compound & method & remark & result \\
\hline
a-Ge$_{25}$Sb$_{20}$Si$_7$Te$_{48}$ & r2SCAN+rVV10 & a learned potential made the glass; this method failed its lab check; its conductivities tend to be low & κ$_{AF}$ at 100 K 0.133 W/(m K); κ$_{AF}$ at 150 K 0.138 W/(m K); κ$_{AF}$ at 200 K 0.140 W/(m K); κ$_{AF}$ at 250 K 0.141 W/(m K); κ$_{AF}$ at 400 K 0.142 W/(m K); κ$_{AF}$ at 500 K 0.143 W/(m K) \\
a-Ge$_{15}$P$_{12}$Se$_{73}$ & r2SCAN+rVV10 & a learned potential made the glass; this method failed its lab check; its conductivities tend to be low & κ$_{AF}$ at 100 K 0.127 W/(m K); κ$_{AF}$ at 150 K 0.134 W/(m K); κ$_{AF}$ at 200 K 0.137 W/(m K); κ$_{AF}$ at 250 K 0.138 W/(m K); κ$_{AF}$ at 400 K 0.140 W/(m K); κ$_{AF}$ at 500 K 0.141 W/(m K) \\
amorphous 56.5ZnO–13Ga$_2$O$_3$–16.9SnO$_2$–13.6WO$_3$ (mol%) & r2SCAN+rVV10 & a learned potential made the glass; this method failed its lab check; its conductivities tend to be low & κ$_{AF}$ at 600 K 0.818 W/(m K) \\
amorphous 69.8SiO$_2$–18.3Al$_2$O$_3$–11.8CaO (mol%) & r2SCAN+rVV10 & a learned potential made the glass; this method failed its lab check; its conductivities tend to be low & κ$_{AF}$ at 100 K 0.425 W/(m K); κ$_{AF}$ at 150 K 0.600 W/(m K); κ$_{AF}$ at 200 K 0.723 W/(m K); κ$_{AF}$ at 250 K 0.812 W/(m K); κ$_{AF}$ at 400 K 0.967 W/(m K); κ$_{AF}$ at 500 K 1.02 W/(m K) \\
a-Ge$_{17}$Se$_{55}$S$_{28}$ & r2SCAN+rVV10 & a learned potential made the glass; this method failed its lab check; its conductivities tend to be low & κ$_{AF}$ at 600 K 0.129 W/(m K) \\
a-Ge$_{25}$Se$_{38}$Te$_{37}$ & r2SCAN+rVV10 & a learned potential made the glass; this method failed its lab check; its conductivities tend to be low & κ$_{AF}$ at 100 K 0.113 W/(m K); κ$_{AF}$ at 150 K 0.118 W/(m K); κ$_{AF}$ at 200 K 0.120 W/(m K); κ$_{AF}$ at 250 K 0.121 W/(m K); κ$_{AF}$ at 400 K 0.123 W/(m K); κ$_{AF}$ at 500 K 0.123 W/(m K) \\
amorphous 34.2Ta$_2$O$_5$–45.6SiO$_2$–20.1HfO$_2$ (mol%) & r2SCAN+rVV10 & a learned potential made the glass; this method failed its lab check; its conductivities tend to be low & κ$_{AF}$ at 100 K 0.346 W/(m K); κ$_{AF}$ at 150 K 0.455 W/(m K); κ$_{AF}$ at 200 K 0.530 W/(m K); κ$_{AF}$ at 250 K 0.586 W/(m K); κ$_{AF}$ at 400 K 0.689 W/(m K); κ$_{AF}$ at 500 K 0.726 W/(m K) \\
amorphous Sn79Al21 oxide & r2SCAN+rVV10 & a learned potential made the glass; this method failed its lab check; its conductivities tend to be low & κ$_{AF}$ at 600 K 0.954 W/(m K) \\